Calculated properties

wurtzite-type ZnO (stress-free, lowest unconstrained path found for polarization reversal in 48 formula units) was studied in HSE06 on r2SCAN+rVV10 geometries, where its computed bandgap (at the transition state) equals 2.59 eV.
Within r²SCAN, an In atom (bonded to 6 O; 3.75 Å from the defect) at interstitial H (charge -1; as H on metal; nearest metals Zn at 1.7 Å, Zn at 1.9 Å, In at 2.2 Å, Ga at 2.7 Å and Ga at 3.1 Å) in a-InGaZnO<sub>4</sub> obtained at a quenching rate of 3 K ps⁻¹ (remark: such values missed their lab check, which had only other elements; a learned potential made the glass; usually not the lowest form at this charge; includes a lasting rearrangement of the glass) is found to have an indium-115 quadrupolar coupling C_Q of 158 MHz and a quadrupolar asymmetry parameter η<sub>Q</sub> of 0.44.
(tert-butyl)phosphine adsorbed on Si(110) surface with each topmost Si atom capped by one hydrogen atom (1.25 nm² surface unit cell) was studied in r2SCAN+rVV10, where its shortest distance from the molecule's P to the surface's Si equals 3.79 angstrom.
Within ωB97M-V//r2SCAN+rVV10, HCl on alpha-cristobalite SiO<sub>2</sub>(101) bearing 4.9 surface Si-H bonds per nm² (molecular adsorption, coverage 0.61 nm⁻²) (remark: not checked against measurements) is found to have an adsorption energy E<sub>ads</sub> (negative = exothermic) of -0.25 eV.
Within GGA-PBEsol, hafnium impurity at the (10-11)[1-210] symmetric tilt boundary in hexagonal close-packed ruthenium (one impurity atom per 0.66 nm²) (remark: only its sign in r2SCAN was checked against measurements) is found to have an effect of solute on work of separation, per solute atom, Rice-Wang (positive = cohesion-enhancing, negative = embrittling), ground-state solute site on either fracture surface of -0.78 eV.
Within r2SCAN + Landauer transport, the Σ3 (110) twist grain boundary in fcc Cu (remark: this method missed its lab check; a lower structure may exist) is found to have a specific resistance of 0.117 fΩ m², a ⟨R⟩, average electron reflection probability of 12.1 % and a ballistic Landauer conductance per unit area of 1.031 ×10¹⁵ S/m².
Within DD-r2SCAN, the tungsten-vacancy pair (WHf–VHf) in baddeleyite-type hafnium dioxide (lowest-energy configuration for each charge state) (remark: the supercell may bias an open shell's anisotropy; not checked against measurements) is found to have a lowest eigenvalue of the elastic dipole tensor in charge state -3, with the Fermi level at the VBM (positive for lattice expansion) of -2.6 eV, an elastic dipole P<sub>mid</sub> (intermediate eigenvalue, positive for outward expansion of the crystal), charge -3, E<sub>F</sub> = VBM of -1.5 eV and a largest elastic dipole eigenvalue at charge -3, Fermi energy at the valence-band maximum (positive if the lattice expands) of 13.3 eV.
Within HISS, a carbon interstitial (C<sub>i</sub>) in α-aluminium oxide (R-3c) (total spin moment of 0 μB in the +4 charge state and 1 μB in the +3 charge state, with a metastable structure in the +3 charge state) (remark: the same atoms are lower as another defect; an unsure charge correction; from an extrapolated curve; such barriers missed their lab check, and real ones can be far lower) is found to have an electron capture barrier E<sub>b</sub> (classical, CCD, initial charge state q = +4) of 0.07 eV, a Marcus barrier for electron capture in charge state +4 of 0.06 eV and a Marcus hole-capture barrier, q = +3 of 2.47 eV.
Within r²SCAN, Cl-for-Al substitution at the Σ3 (112)[1-10] STGB of L1_2 Al<sub>3</sub>Sc (one impurity atom per 1.64 nm²) (remark: not checked against measurements; the host has moments that may be an artifact; the cut leaves faces that lie above the crystal's plain ones) is found to have a Rice-Wang change in work of separation per solute atom, solute left in its as-cleaved position (negative if embrittling) of -2.59 eV, a Δ(2γ_int), solute left at its as-cleaved site of -0.25 J/m² and a solute segregation energy to the free surface of Al<sub>3</sub>Sc, substitutional bulk reference, no migration to another surface site after cleavage (negative favours segregation) of -4.11 eV.
the HfCl<sub>4</sub> adsorption complex on clean Au(111) (molecular adsorption, coverage 0.86 nm⁻²) was studied in rev-vdW-DF2 (remark: the real surface's reconstruction is left out), where its shortest Hf-Au bond length between adsorbate and surface equals 2.87 angstrom.
CH<sub>2</sub>CH* → CH<sub>2</sub>C* + H* on Mo(321) was studied in harmonic transition-state theory on RPBE//rev-vdW-DF2, where its log10 of the forward rate coefficient in s⁻¹ at 200 °C equals 10.0, its log10 of the forward rate coefficient in s⁻¹ at 300 °C equals 10.6, its log10 of the forward rate coefficient in s⁻¹ at 400 °C equals 11.0 and its log10 of the reverse reaction rate per site in s⁻¹ at unit coverages and 300 °C equals 4.7.
random bcc W<sub>0.5</sub>V<sub>0.5</sub> at a shear displacement of b/2 on the (110) plane (b = 1/2[1-11]) (solute atoms not allowed to segregate) was studied in r²SCAN (remark: not checked against measurements), where its generalized stacking fault energy equals 1334 mJ/m².
Within rev-vdW-DF2//r2SCAN+rVV10, the reaction Mo(NtBu)2(NMe2)2 → Mo(NtBu)2(NMe2)* + NMe2* (Mo(NtBu)2(NMe2)2 = bis(tert-butylimido)bis(dimethylamido)molybdenum) at a full inhibitor layer of butanal (bound by butanal → C4H7O* + ½ H2; 5.6 per nm²) on clean TiN(100) surface (1.78 nm² surface unit cell) (remark: not checked against measurements; from a constrained structure, not a true saddle; its electronic state is in doubt; the inhibitors move aside, over an unknown barrier) is found to have a reaction barrier from the adsorbed state of 4.89 eV.
a single Ru interstitial in amorphous sp² BN (total cell charge +2, mean over cells of the lowest-energy site) was studied in r²SCAN (remark: this method missed its lab check; the glass is a bond-switching model), where its d<sub>min</sub>(Ru–X), X = any neighbouring atom equals 2.04 angstrom.
the aqueous equilibrium [AsO2(OH)2]⁻ + C2H5NO2 + H2O ⇌ [As(C2H4NO2)(OH)5]⁻ (ligand, in any protonation state: glycinate) was studied in ωB97M-V/SMD//B3LYP-D4 with 12 explicit outer waters plus a DLPNO-CCSD(T) correction found without them (remark: not checked against measurements, and ωB97M-V/SMD's mean absolute error on binding constants is 1.8 log units), where its base-10 logarithm of the equilibrium constant at 25 °C equals -15.1.
Within HSE, wurtzite Al0.75Sc0.25N with Zn on 4.17% of the cation sites and Hf on 4.17% of the cation sites (stress-free, one quasi-random Al32Sc12Hf2Zn2N48 cell) (remark: not checked against measurements) is found to have an a of 3.251 angstrom and a lattice parameter c of 5.012 angstrom.
A surface Ir atom (bonded to 9 Ir, and to C of the adsorbate; 0.1 Å above the adsorbate-free surface's top heavy atom) beside the adsorbed product of the step Me* → CH2* + H* (earlier: Me is adsorbed alone) on bare Ir(111) (coverage 0.98 per nm²) was studied in RPBE ΔSCF on r2SCAN+rVV10 geometries (remark: the product may have lower forms), where its Ir 4f7/2 binding energy (referenced to the Fermi level, calibrated to one measured line) equals 60.56 eV and its XPS chemical shift of Ir 4f7/2 from the substrate component equals -0.24 eV.
a single O atom inserted into amorphous TiSi (most favorable site in a single supercell, 1.94, 1.98, 1.99 and 2.02 Å from nearby Ti atoms, zero-point energy not included) was studied in RPBE on rescaled r2SCAN geometries (remark: not checked against measurements; a learned potential made the glass), where its absorption energy per atom at the most stable site relative to triplet-state O<sub>2</sub> gas equals -3.40 eV.
Interstitial O in wurtzite GaN (P63mc) (charge -1, spin 1/2, about Cs symmetry, nucleus: Ga with 4 N at 1.94 to 2.01 Å and 1 O at 2.11 Å, 1.94 Å from the atom with the most spin, mean of 2 alike) was studied in HSE (remark: this charge is never the stable one; the isotropic part lacks core polarization), where its ⁶⁹Ga isotropic hyperfine coupling equals -57.9 MHz and its ⁶⁹Ga anisotropic hyperfine parameter b (A∥ = a + 2b) equals 2.38 MHz.
Within rev-vdW-DF2//r2SCAN+rVV10, the reaction O-H* + SiH3Me → O-SiH2Me* + H2 (SiH3Me = methylsilane) on amorphous Si<sub>2</sub>N<sub>2</sub>O slab bearing NH<sub>2</sub> (1.7 nm⁻²), OH (3.4 nm⁻²) and NH (3.4 nm⁻²) (1.18 nm² surface unit cell) (remark: r2SCAN+rVV10 missed its lab check on barriers; its edge-sharing tetrahedra may be unusually reactive; one patch of a glass that a learned potential made; the slab has a lower form) is found to have a reaction barrier from the adsorbed state of 1.33 eV and an energy of the transition state with respect to the separated reactants of 0.98 eV.
Ce-doped t-Hf<sub>0.5</sub>Zr<sub>0.5</sub>O<sub>2</sub> (P42/nmc, 12.5% Ce on cation sites) (-2% biaxial strain relative to the polar phase's (111) plane, lowest-energy orientation for this phase, one Hf<sub>14</sub>Zr<sub>14</sub>Ce<sub>4</sub>O<sub>64</sub> SQS cell) was studied in r2SCAN+rVV10 (remark: the tetragonal cell is distorted, and is tetragonal only on average), where its average QTAIM atomic charge of Ce equals 2.41 e, its average QTAIM atomic charge of Hf equals 2.73 e, its average QTAIM atomic charge of Zr equals 2.69 e and its average QTAIM atomic charge of O equals -1.34 e.
Within PW6B95-D3(BJ)//ωB97X-D3(BJ), the gas-phase addition MoO2I2 + SiH4 → MoO(SiH3)(OH)I2 (remark: not checked against measurements) is found to have a 298 K reaction enthalpy of 24.9 kJ/mol.
the reaction OH* → H* + O* on Si-terminated C54-TiSi2(111) was studied in optB88-vdW//rev-vdW-DF2 (remark: not checked against measurements), where its reaction energy relative to isolated adsorbed species, without coadsorbate interactions equals -0.59 eV.
O vacancy with 2 added F atoms near the amorphous HfO<sub>2</sub>/amorphous InGa<sub>3</sub>Zn<sub>2</sub>O<sub>8</sub> interface (0.1 Å deep in a-HfO<sub>2</sub>, measured from interface 2) was studied in HSE (remark: one site in one model; the defect moves or rebonds away from this site; a lower structure may be missing; not checked against measurements), where its ΔE<sub>pass</sub> relative to F<sub>2</sub> molecules, E<sub>F</sub> at mid-gap of a-InGa<sub>3</sub>Zn<sub>2</sub>O<sub>8</sub> (negative = exothermic) equals -4.01 eV and its passivation reaction energy using 2 HF as the source and giving off H<sub>2</sub> (negative for exothermic), with E<sub>F</sub> at mid-gap of amorphous InGa<sub>3</sub>Zn<sub>2</sub>O<sub>8</sub> equals 1.80 eV.
Within HSE06 on r2SCAN+rVV10 geometries, the antipolar Pbca phase of Hf<sub>0.75</sub>Zr<sub>0.25</sub>O<sub>2</sub> (zero stress, one Hf<sub>24</sub>Zr<sub>8</sub>O<sub>64</sub> special quasirandom structure (SQS)) (remark: not checked against measurements) is found to have a total energy relative to the ferroelectric orthorhombic phase (Pca21) of -12.0 meV per formula unit.
the gas-phase reaction MoCl6 + H2O → MoCl5(OH) + HCl was studied in transition-state theory on r2SCAN-D4//PBE0-D3(BJ) (remark: not checked against measurements; the barrier from the reactants' complex may be much higher), where its log10(k′/s⁻¹), with k′ the pseudo-first-order rate constant at 100 Pa co-reactant and 200 °C equals -4.1, its log10(k′/s⁻¹), with k′ the pseudo-first-order rate constant at 100 Pa co-reactant and 300 °C equals -2.8 and its log10(k′/s⁻¹), with k′ the pseudo-first-order rate constant at 100 Pa co-reactant and 400 °C equals -1.8.
Within HSE06 (partly with r2SCAN force constants) + T-matrix and Boltzmann transport, carbon-site copper (CuC) in 3C-silicon carbide (F-43m) (1E20 defects/cm3 of charge +3, Cu shifted off its lattice site (interstitial-like, adjacent vacancy), phonon scattering by carriers not included) (remark: the same calculation in r2SCAN missed its lab check on dopants that give free carriers; the defect's scattering is probably a little low; from a small supercell, whose images affect the defect strongly) is found to have a mean defect scattering rate of 2 THz phonons of 0.98 ns⁻¹, a mean defect scattering rate of 3 THz phonons of 15 ns⁻¹, a mean defect scattering rate of 4 THz phonons of 260 ns⁻¹, a mean defect scattering rate of 6 THz phonons of 130 ns⁻¹, a mean defect scattering rate of 8 THz phonons of 180 ns⁻¹ and a mean defect scattering rate of 12 THz phonons of 140 ns⁻¹.
gas-phase (SiF<sub>3</sub>)<sub>2</sub>O fragmentation yielding SiF<sub>3</sub>O and SiF<sub>3</sub> (parent molecule: hexafluorodisiloxane) was studied in ωB97M-V//ωB97X-D3(BJ) (remark: not checked against measurements), where its BDE at 0 K equals 6.44 eV.
Within LDA on r2SCAN+rVV10 geometries, a T-phase (P42/nmc) Hf<sub>0.5</sub>Zr<sub>0.5</sub>O<sub>2</sub> (110) film with 6 layers of metal ions and vacuum on both sides (indexing cell: 3.6 × 3.6 × 5.2 Å, cation order: alternating Hf/Zr planes, H<sub>2</sub>O coverage: 1 per 26 Å² cell on each face) (remark: not checked against measurements; it may have no barrier to the lower form; only metastable) is found to have a formation energy relative to monoclinic P21/c bulk and gas-phase H<sub>2</sub>O at 0 K of 272.4 meV per cation.
Within HSE06 on r2SCAN geometries, an O atom (bonded to 3 Ga; 2.86 Å from the defect) at an O vacancy holding one H (charge -1; as H on metal; the missing O was bonded to 2 In and 2 Zn; nearest metals Zn at 2.0 Å, In at 2.3 Å, In at 2.4 Å, Ga at 2.5 Å and Zn at 2.6 Å) in amorphous In-Ga-Zn oxide (In:Ga:Zn = 3:1:1) (remark: such values missed their lab check; a learned potential made the glass; it may ionize in a larger cell; metals trap two of the electrons, and in HSE06 such forms are almost never as stable as charge +1) is found to have a ¹⁷O quadrupolar coupling constant C_Q of 5.70 MHz.
rhodium thermal ALD on Rh(111), precursor Rh(CH<sub>2</sub>CHCH<sub>2</sub>)(CO)<sub>2</sub>, second reactant O<sub>2</sub>, third reactant CH<sub>3</sub>OH (doses: 10 Pa for 2 s then 100 Pa for 10 s then 100 Pa for 10 s, with 5 s purges) was studied in a mean-field microkinetic model on RPBE//rev-vdW-DF2 (worse than guessing on published processes) (remark: this model missed its lab check; the model has no sink for the precursor's carbon, so any that stays limits growth; unlimited, CVD-like growth from an endless supply of gas, with solid C favoured; the outcome rests on a by-product's vapour pressure, which is very unsure), where its net number of Rh atoms deposited per unit area per cycle at 400 °C equals 370 atoms/nm².
A chromium interstitial (Cr<sub>i</sub>) in alpha-aluminum trifluoride was studied in r²SCAN (remark: the guest may have taken a host atom's site), where its nearest-neighbour Cr–F distance, charge state +3 equals 1.85 angstrom, its nearest-neighbour Cr–F distance, charge state -1 equals 2.06 angstrom and its nearest-neighbour Cr–F distance, charge state -2 equals 2.08 angstrom.